Task: estimate the PBEsol on HSE06 geometries result for Ca on Ga's site next to Cl on O's site in beta-Ga2O3 (C2/m) (charge +2, spin 1, on the Ga site with 4 O at a mean 1.84 Å and the O site with 3 Ga at a mean 1.91 Å, about C1 symmetry, nucleus: Ga with 4 O at 1.81 to 1.89 Å, 1.89 Å from the atom with the most spin).
Answer: nuclear quadrupole coupling constant (NQCC) of gallium-69 27.5 MHz and net unpaired spin inside the atomic Voronoi polyhedron -0.002 electrons

Task: estimate the DD-PBE0 on HSE06 geometries result for a nearest-neighbor As_N–Mn_Ga pair in wurtzite GaN (charge +1, spin 3/2, about Cs symmetry, nucleus: Ga with 4 N at 1.94 to 1.98 Å, 3.29 Å from the atom with the most spin, mean of 2 alike).
Answer: nuclear quadrupole coupling constant (NQCC) of gallium-69 9.37 MHz and net unpaired spin inside the atomic Voronoi polyhedron 0.010 electrons